Nb substituting for Ta (site 1 of 2) in TaIr3 (R-3m) (1 in 12) was studied in PET-MAD-S 1.6 (machine-learned potential), where its substitutional energy equals 0.27 eV. La incorporated on the Gd sublattice (6-fold site) in rhombohedral RuGd<sub>7</sub>I<sub>12</sub> (R-3, #148) (1 in 14) was studied in r2SCAN, where its substitutional energy equals -0.36 eV. B incorporated on the Ge sublattice in LiNbO3-type ZnGeO<sub>3</sub> (R3c, #161) (1 in 8) was studied in TM (remark: doubtful: it includes the strain energy of another functional's geometry), where its substitutional energy equals 1.28 eV. F substituting for B in WB (C2/c) (1 in 14) was studied in r2SCAN, where its substitutional energy equals 1.70 eV.